First-principles data

When Tb₂Te₄O₁₁ [C2/c] is calculated with r²SCAN, the gravimetric heat capacity at constant volume (298 K) is 0.333 J/(g K). When VMnMgF₆ [P4₂nm] is calculated with r2SCAN+U, the gravimetric heat capacity at constant volume (298 K) is 0.772 J/(g K).